Simulation summary

1. rock-salt YN: HSE06 computed widest band gap in the vicinity of the Fermi level 1.079 eV, computed occupied-unoccupied gap 1.079 eV; vs lab value: band gap = 1.5 eV
2. two-layer pseudowollastonite (CaSiO3): DD-r2SCANH computed widest band gap in the vicinity of the Fermi level 8.650 eV, computed occupied-unoccupied gap 8.650 eV